DFT results

Calculations on the gas-phase dissociation GaCpMe2 → GaCpMe + CH3 with PBE0-D3(BJ)//ωB97X-D3(BJ) (remark: not checked against measurements) yield a BDE(0 K) of 3.04 eV. With harmonic transition-state theory on optB88-vdW//rev-vdW-DF2, we obtain for the reaction Cu(cod)* → Cu(cyclo[CCH2CH2CHCHCH2CH2CH])* + H* on Al-terminated θ-CuAl2(001) (cod: 1,5-cyclooctadiene) (remark: the same calculation in rev-vdW-DF2 missed its lab check on barriers) a 200 °C forward rate constant, log10(k/s⁻¹) of 3.3, a 300 °C forward rate constant, log10(k/s⁻¹) of 5.1 and a 400 °C forward rate constant, log10(k/s⁻¹) of 6.4. With TASK, we obtain for B2 PdAl in Pm3̄m (remark: not checked against measurements) a spin-summed Fermi surface area of 37.3 Å⁻², a vF (Fermi-surface average) of 12.3 ×10⁵ m/s and a g(EF), electronic density of states per atom at the Fermi level of 0.269 states/(eV atom). With ωB97M-V//ωB97X-D3(BJ), we obtain for gaseous Zn(C2H4)(C2H5) a spin multiplicity of the ground state of 2.